Computed values

## YSc₂Pt₆Pd₃ (C2/m)
WC results
remark: doubtful: it includes the strain energy of another functional's geometry
energy of mixing from YPt2Pd and ScPt2Pd in the P4/mmm structure: 9.822 meV/atom